Simulation summary

- nitrogen substituting for oxygen near the interface of amorphous HfO2 on amorphous InGa3Zn2O8, z = 6.4 Å into a-InGa3Zn2O8 (z = 0 at interface 1), bonding neighbors: 2 Ga, 1 In: TASK (remark: one site in one model; the same calculation in HSE06 missed its lab check) transition level above valence band of amorphous InGa3Zn2O8 (0/-1) 1.04 eV
- TS of water-induced Sc–N bond cleavage in Sc(OH)F(H2O)–NHSc(OH)2(H2O), a ScN cluster model, in aqueous solution, 3 further explicit waters, in pure water, hydrolysis; at this point: Sc-N breaks and H transfer: ωB97M-V/SMD//B3LYP-D4 Sc-N Wiberg bond order (bond to the leaving group) 0.13, intrinsic atomic orbital charge on the central Sc 1.42 e, intrinsic atomic orbital charge on the leaving N -0.96 e
- amorphous In-Ga oxide (In:Ga = 2:1), Ga atom (bonded to 4 O; to 5 O without the defect; 2.51 Å from the defect) at an O vacancy with one H 2.6 Å away (charge -1; as H on metal; the missing O was bonded to 3 In and 1 Ga; the metals nearest to the vacant site are In at 1.7 Å, Ga at 2.2 Å, In at 2.2 Å, Ga at 2.5 Å and Ga at 3.5 Å): HSE06 on r2SCAN geometries (remark: such values missed their lab check; a learned potential made the glass; metals trap two of the electrons, and in HSE06 such forms are almost never as stable as charge +1) quadrupole coupling C_Q of ⁷¹Ga -26.1 MHz
- Ga dangling bond back-bonded to three N atoms near the SiO2/GaN(1-100) interface, 0.7 Å into the GaN from interface 2, total charge 0, reaction: Ga• + HF → Ga-F + H: hybrid DFT (HSE06) (remark: one path at one site in one model; an end point may not be fully relaxed; more than one step, with one saddle converged; not checked against measurements) energy of the transition state relative to the neutral dangling bond alone and HF in the gas 1.72 eV
- Al3Y (space group P63/mmc), randomly placed Al vacancies, 6.2 per 100 lattice sites, or 8% of the Al sites: r2SCAN on PBEsol geometries rough share of the projected density of states at the Fermi level (on Y) 64 %, rough share of the projected density of states at the Fermi level (on Al) 36 %
- Ga on Al's site near the interface of amorphous Al2O3 on amorphous InGa3Zn2O8, 1.2 Å into the amorphous Al2O3 from interface 2, at a site bonded to 4 O, Fermi level at the VBM of amorphous InGa3Zn2O8, against α-Ga and fcc Al: hybrid DFT (HSE06) (remark: one site in one model; includes a wider rearrangement of the stack; a hybrid's energy for a metal is a doubtful reference; not checked against measurements) formation energy (charge 0) 2.84 eV
- hexagonal B2Ta (space group P6/mmm), point defect Fe_B: DFT (r2SCAN) (remark: not checked against measurements; the ideal crystal is unstable in this method) solution energy (against bulk Fe and bulk B) 0.53 eV
- gaseous MoFCl4, name: tetrachlorofluoromolybdenum: G0W0@ωB97X-D3(BJ)//ωB97X-D3(BJ) (remark: not checked against measurements) binding energy of occupied level 1 (counted from the highest, with levels of like energy grouped) 9.8 eV, binding energy of occupied level 2 (counted from the highest, with levels of like energy grouped) 11.4 eV, binding energy of occupied level 3 (counted from the highest, with levels of like energy grouped) 11.6 eV, binding energy of occupied level 4 (counted from the highest, with levels of like energy grouped) 11.8 eV, binding energy of occupied level 5 (counted from the highest, with levels of like energy grouped) 12.0 eV, binding energy of occupied level 6 (counted from the highest, with levels of like energy grouped) 12.2 eV
- orthorhombic Ni2Si (space group Pnma), vacancy-mediated migration of vanadium, Ni-site species + V_Ni pair, cell setting with b < a < c: RPBE on r2SCAN geometries (remark: the same calculation in r2SCAN missed its lab check) activation energy of diffusion at a fixed vacancy concentration 1.40 eV
- gas-phase ligand exchange ScCp2Cl + Si2H6 → ScHCp2 + SiH3SiH2Cl: collision-limit rate theory on ωB97M-V//ωB97X-D3(BJ) (remark: not checked against measurements; no saddle was found, and the real rate may be far lower) log10 of an upper bound on the rate constant in cm³ molecule⁻¹ s⁻¹ (100 °C, high-pressure limit) -26.7, log10 of an upper bound on the rate constant in cm³ molecule⁻¹ s⁻¹ (200 °C, high-pressure limit) -22.9, log10 of an upper bound on the rate constant in cm³ molecule⁻¹ s⁻¹ (300 °C, high-pressure limit) -20.4, log10 of an upper bound on the rate constant in cm³ molecule⁻¹ s⁻¹ (400 °C, high-pressure limit) -18.6
- gas-phase dissociation IrCp(CO)(thf) → IrCp(thf) + CO, thf: tetrahydrofuran: B2GP-PLYP-D3(BJ)//ωB97X-D3(BJ) (remark: not checked against measurements; a ground state's spin is unsure) bond dissociation energy at 0 K 3.17 eV
- amorphous mixed oxide of indium, gallium and zinc in the atomic proportions 2:1:3, O atom (bonded to 2 In and 2 Zn at 1.94 to 2.47 Å), undefected host, quenched structure no. 6: DFT (r2SCAN) (remark: such values missed their lab check; a learned potential made the glass) quadrupole coupling C_Q of ¹⁷O -2.84 MHz, field-gradient asymmetry η 0.68
- O atom in an interstitial position near the boundary between monoclinic HfO2(001) and amorphous SiO2, d = 5.4 Å from interface 2 into a-SiO2, bonding: 2 Si (q = 0), 2 Si (q = -2): hybrid DFT (HSE06) (remark: one site in one model; the defect moves or rebonds away from this site) net spin moment (charge state -1) 1 μB, length of the O atom's shortest bond, to Si (charge state -1) 1.604 Å, intrinsic atomic orbital (IAO) charge of the O atom (charge state -1) -0.92 e, largest Hirshfeld spin of one atom, on O (charge state -1) 0.47 μB
- dehydrated a-SiO2 surface carrying free OH groups (1.4 per nm²) alongside strained, exposed Si atoms, Cl atom (bonded to Hf, and to Si of the surface; Cl-Hf 2.69 Å, Cl-surface Si 2.26 Å) of intact adsorbed HfCp2Cl2, coverage 0.69 × 10¹⁴ cm⁻²: HSE06 ΔSCF on r2SCAN+rVV10 geometries (remark: its lab check passed, but had no case like this; one small patch, and a learned potential made the glass; the surface is metastable, as it has a lower form) core-level Cl 2p3/2 binding energy (from the vacuum level of the adsorbate-free surface, calibrated to one measured line) 205.62 eV
- w-AlN, (Sc_Al + Hf_Al) complex, charge -1, spin 1, about Cs symmetry, nucleus: Al with 4 N at 1.84 to 1.89 Å, 3.24 Å from the atom with the most spin, mean of 2 alike: PBEsol on HSE06 geometries (remark: the isotropic part lacks core polarization) isotropic ²⁷Al hyperfine coupling a 15.8 MHz, axial ²⁷Al hyperfine coupling b (A∥ = a + 2b) 0.80 MHz
- bromine-modified β-Si3N4(10-10), obtained from the clean surface by replacing 2.3 N/nm² with 3 Br apiece, removal of one surface atom as SiBr4(g), 1.32 nm² slab cell: rev-vdW-DF2//r2SCAN+rVV10 (remark: not checked against measurements; a rebuilt layer, which a real surface needn't reach; an upper bound) removal energy (at the easiest site found, with any ligands taken from the surface) 6.30 eV
- H/Ru(0001) (1 ML, fcc hollow), surface Ru atom (bonded to 2 H and 9 Ru; level with the adsorbate-free surface's top heavy atom) beside intact adsorbed CF2, coverage 0.99 × 10¹⁴ cm⁻²: RPBE ΔSCF on r2SCAN+rVV10 geometries (remark: its lab check passed, but had no case like this; at best metastable, as a reacted form is lower; a bond of the surface opens) core-level Ru 3d5/2 binding energy (from the Fermi level, calibrated to one measured line) 279.75 eV, core-level Ru 3d5/2 binding-energy shift (relative to the substrate's own line) -0.25 eV
- amorphous In-Ga-O with In:Ga = 1:1, O atom (of a hydroxyl; neighbours Ga at 1.81 Å (which has 4 O), Ga at 1.90 Å (4 O); H at 1.016 Å; 1.02 Å from the defect) at interstitial H (charge -1; as a hydroxyl; nearest metals Ga at 2.4 Å, Ga at 2.6 Å, Ga at 2.6 Å, In at 2.7 Å and In at 3.4 Å): r2SCAN ΔSCF (remark: a learned potential made the glass; metals trap two of the electrons, and in HSE06 such forms are almost never as stable as charge +1; without the cell's charged background, about 0.2 eV higher per unit of positive charge) core-level O 1s binding-energy shift (relative to its element's mean in the defect-free film) 1.81 eV
- transition state of the gas-phase addition W((CH3)3CN)2(N(CH3)2)2 + CH3OH → W((CH3)3CNH)((CH3)3CN)(N(CH3)2)2(CH3O), singlet pathway: ωB97X-D3(BJ) H-O distance (breaking bond) 1.22 Å, H-O Mayer bond order (breaking bond) 0.47, W-O distance (forming bond) 2.42 Å, W-O Mayer bond order (forming bond) 0.33, H-N distance (forming bond) 1.27 Å, H-N Mayer bond order (forming bond) 0.43
- reaction Ti(CH3CH(CH3)O)* + H* → Ti* + CH3CH(CH3)OH* on Si/Ti-terminated C54-TiSi2(131) (axes a < b < c): rev-vdW-DF2 (remark: this method puts whole depositions too far uphill) reaction energy (each species adsorbed separately) 1.33 eV
- monoclinic HfO2 (space group P2_1/c), (F_i + Nb_Hf) complex, q = -1, S = 1/2, approximately C1 symmetry: r2SCAN on HSE06 geometries net spin on all the F atoms 0.01 electrons, net spin on all the Hf atoms 0.03 electrons, net spin on all the Nb atoms 0.78 electrons, net spin on all the O atoms 0.17 electrons
- orthorhombic Hf0.5Zr0.5O2 between TiN(111) electrodes with 5.6 more O per nm², Zr atom (bonded to 8 O at 2.01 to 2.44 Å; bonded to the added O; 2.8 Å into the orthorhombic Hf0.5Zr0.5O2 from the electrode's outer plane that the polarization points away from) at interstitial O (1.5 Å into the orthorhombic Hf0.5Zr0.5O2 from the electrode's outer plane that the polarization points away from) in a stack: PBEsol ΔSCF on r2SCAN geometries (remark: atoms' shifts narrowly missed their lab check; one small model of the interface; the oxide has a head-to-head domain wall; includes a wider rearrangement of the stack; atoms move off their sites; without the defect, a final state screened by an electron from the metal, up to 1 eV under the poorly screened one; a final state screened by an electron from the metal, up to 1 eV under the poorly screened one) core-level Zr 3d binding-energy shift (relative to the same atom without the defect) -0.21 eV, initial-state part of the Zr 3d shift (relative to the same atom without the defect) -0.41 eV, final-state (screening) part of the Zr 3d shift (relative to the same atom without the defect) 0.20 eV
- the gas-phase ion-pair formation e⁻ + HfCl2(NMe2)2 → HfCl2(NMe2)⁻ + NMe2⁺ (rearranged) + e⁻: ωB97M-V//ωB97X-D3(BJ) (remark: not checked against measurements) thermochemical threshold energy at 0 K 9.06 eV
- antimony adatom on a single layer of GaSe in vacuum, with no substrate: hybrid DFT (HSE06) (remark: the defect holds the carrier little better than the perfect sheet does; such values missed their lab check) transition level above valence band (+2/+1) -0.52 eV, transition level below conduction band (+2/+1) 3.37 eV, transition level relative to the vacuum level (+2/+1) -6.83 eV